{"compound": "Li4PCl(11-20) surface", "space_group": "R-3m", "system": "6.3 Å thick film", "method": "PBE0@PBE", "IP [eV]": 4.85}
{"compound": "BiSb3Te6", "space_group": "Cm", "system": "freestanding sheet, 1-layer", "method": "revPBE+D3(BJ)", "IP [eV]": 4.98}